[RPBE//rev-vdW-DF2] elementary step SiCl2CH3* + * → CH3* + SiCl2* on Si-terminated TiSi2(111) in the C54 phase (remark: not checked against measurements): energy of reaction with all species adsorbed separately = 0.32 eV
[optB88-vdW//r²SCAN+rVV10] bare (110) face of molybdenum, reaction MoO2Cl2 → MoO2Cl* + Cl* at a full inhibitor layer of benzotriazole (bound by benzotriazole → C6H5N3*; 2.0 per nm²), less one molecule per cell,, cell footprint 1.54 nm² (remark: not checked against measurements): E(adsorbed products) − E(separated reactants) = -5.03 eV